Computed values

amorphous HfO2 on an amorphous SiO2 substrate, O atom (bonded to 3 Hf at 2.00 to 2.29 Å; 2.4 Å from the defect's centre; 1.7 Å into the amorphous HfO2 from the interface) at interstitial H (charge -1; 0.4 Å into the amorphous SiO2 from the interface) in a stack
functional: PBEsol ΔSCF on HSE06 geometries
remark: atoms' shifts narrowly missed their lab check; one small model of the interface; includes a wider rearrangement of the stack; not converged with the cell's size
core-level O 1s binding-energy shift (relative to the mean line inside the amorphous HfO2 without the defect): -0.71 eV
initial-state part of the O 1s shift (relative to the mean line inside the amorphous HfO2 without the defect): -0.68 eV

conversion of surface-bound SiH4 to surface-bound SiH3 and one H adatom on Mo(110) with acac preadsorbed at an areal density of 2.3 nm⁻², 1.75 nm² cell, acac: acetylacetonate
functional: harmonic transition-state theory on r2SCAN+rVV10//rev-vdW-DF2
remark: the same calculation in rev-vdW-DF2 missed its lab check on clean surfaces' barriers; the layer has a lower arrangement that the search missed; no saddle, as the path falls straight to the products
log10 of the backward rate constant in s⁻¹ (300 °C, per site at unit coverages): 8.4
log10 of the reaction probability per collision from the gas (300 °C, if the layer doesn't block it): 0.0

a-In-Ga-O (cation ratio In:Ga = 2:1), O atom (neighbours Ga at 2.13 Å (which has 6 O), In at 2.14 Å (6 O), In at 2.18 Å (7 O), In at 2.23 Å (6 O)), melt-quench model no. 2, without defects, 1 eV smearing, energy calibration from the experimental ZnO peak position
functional: r2SCAN with half a core hole
remark: not checked against measurements; a learned potential made the glass
peak cross-section of the O K-edge absorption (1st of 2 peaks): 1.05 Mb
peak cross-section of the O K-edge absorption (2nd of 2 peaks): 1.15 Mb

Ir (Fm-3m), cleavage through a sheet of Re on Ir sites in the (111) plane, 3.91 Re per nm² or 1 per 4 primitive cells of the plane, neutral cell, cut between atomic planes 2.22 Å apart, with Re on the relaxed surface after cleaving
functional: r2SCAN
Bader charge of Re: 0.67 e
shortest Re-Ir distance: 2.62 Å
height of Re above the outermost host atom: -0.06 Å

zinc-blende SiGe, germanium vacancy paired with a phosphorus substitutional on germanium, alloy with ordered site occupancy, spin-only moment 0 μ_B at charge state +1, 1 μ_B at charge state 0, higher-energy metastable configuration at charge state 0
functional: HSE06 + one-dimensional multiphonon theory
remark: the same atoms are lower as another defect; from an extrapolated curve; such values missed their lab check badly, and real capture can be far faster
direct multiphonon capture cross-section at 300 K (hole capture at charge 0): 7.9e-14 cm²
direct multiphonon capture cross-section at 150 K (hole capture at charge 0): 1.5e-13 cm²
direct multiphonon capture cross-section at 450 K (hole capture at charge 0): 5.4e-14 cm²
direct multiphonon capture coefficient at 300 K (hole capture at charge 0): 1.4e-06 cm³/s
activation energy of the capture cross-section near 300 K (hole capture at charge 0): -0.03 eV

displacement of 2 H2O from [Zr(OH)2(H2O)6]²⁺(aq) by C2H4O3(aq) to form [Zr(C2H3O3)(OH)(H2O)5]²⁺(aq), ligand, in any protonation state: glycolate
functional: LC-ωPBE-D3(BJ)/SMD//B3LYP-D4 with no outer waters
remark: not checked against measurements, and ωB97M-V/SMD's mean absolute error on binding constants is 9.3 log units
log10 of the equilibrium constant at 25 °C: 6.0

amorphous In-Ga-Zn-O (In:Ga:Zn = 2:3:1), O atom (bonded to 2 In, 1 Ga and 1 Zn at 1.98 to 2.15 Å), non-defective cell, melt-quench realization 7
functional: HSE06 on r2SCAN geometries
remark: such values missed their lab check; a learned potential made the glass
quadrupole coupling C_Q of ¹⁷O: -1.87 MHz

amorphous Al2O3 on an amorphous SiO2 substrate, O atom (bonded to 2 Al at 1.71 to 1.76 Å with an angle of 128°; 3.6 Å from the defect's centre; 3.6 Å into the amorphous Al2O3 from the other interface) at an O vacancy (charge -2; 4.4 Å into the amorphous Al2O3 from the interface) in a stack
functional: HSE06
remark: one small model of the interface; includes a wider rearrangement of the stack
intrinsic-atomic-orbital (IAO) charge of O (ground state): -0.95 e

a-In-Ga-O (cation ratio In:Ga = 1:2), O atom (bonded to 3 In and 1 Ga; 2.41 Å from the defect) at an O vacancy holding one H (charge +1; as H on metal; the missing O was bonded to 3 In and 1 Ga; nearest metals Ga at 1.9 Å, In at 2.1 Å, In at 2.3 Å, In at 2.7 Å and In at 3.6 Å)
functional: r2SCAN
remark: not checked against measurements; a learned potential made the glass; without the cell's charged background, about 0.2 eV higher per unit of positive charge; with the core hole its sign may differ
initial-state O 1s binding-energy shift (relative to its element's mean in the defect-free film): 0.30 eV
initial-state O 1s binding-energy shift (relative to the same atom without the defect): 0.18 eV

(0001)-oriented beta-Si3N4 with surface concentrations of 6.0 NH2/nm2 and 6.0 NH/nm2, reaction N-AlMeCl* + N2H4 → N-AlCl(NHNH2)* + CH4 (co-reactant's ligand exchange; following N-H* + AlMe2Cl → N-AlMeCl* + CH4; the grafted Al is bonded to one N and two NH2 of the surface), 1.50 nm² surface cell
functional: r2SCAN+rVV10
remark: not checked against measurements
adsorption energy before reaction (negative if bound): -0.59 eV
reaction energy (from the separated reactants to the separated products): -0.73 eV
reaction energy (from the separated reactants to the separated products, at the best site found): -1.10 eV
reaction energy (from the separated reactants to the adsorbed products, before desorption): -0.91 eV
desorption energy of the gaseous product: 0.18 eV

amorphous In-Ga-Zn-O (In:Ga:Zn = 4:2:3), O atom (bonded to 2 In, 1 Ga and 1 Zn; 2.94 Å from the defect) at an O vacancy holding one H (charge -1; as H on metal; the missing O was bonded to 1 In, 1 Ga and 1 Zn; nearest metals Ga at 1.8 Å, Zn at 2.5 Å, In at 2.6 Å, Zn at 3.0 Å and In at 3.5 Å)
functional: r2SCAN
remark: such values missed their lab check; a learned potential made the glass; it may ionize in a larger cell; metals trap two of the electrons, and in HSE06 such forms are almost never as stable as charge +1; the sign means little, as η is near 1
quadrupole coupling C_Q of ¹⁷O: -1.99 MHz
field-gradient asymmetry η: 0.97

atomic Cl adsorbed on Ni/Si-terminated NiSi(111) precovered with 1.9 (EtCp) per nm², 1.54 nm² surface supercell
functional: optB88-vdW//rev-vdW-DF2
remark: the same calculation in rev-vdW-DF2 missed its lab check on clean surfaces
adsorption energy (negative if bound): -3.94 eV